Simulation summary

Within DFT-HSE06, Cs2CaI2Cl2 (I4/mmm) (remark: doubtful: the cell and its end members may not have kept one structure) is found to have an energy of mixing from Cs2CaI4 and Cs2CaCl4 in the I4/mmm structure of 64.73 meV/atom.